formula; case; functional; remark; quadrupole coupling C_Q of ¹¹⁵In [MHz]
amorphous indium-gallium oxide (1:1 In:Ga); "In atom (bonded to 6 O; 2.66 Å from the defect) at an O vacancy (charge +2; the missing O was bonded to 3 In; nearest metals In at 2.7 Å, In at 2.7 Å, Ga at 2.8 Å, In at 2.9 Å and In at 3.2 Å)"; HSE06 on r2SCAN geometries; "such values missed their lab check, which had only other elements; a learned potential made the glass"; -408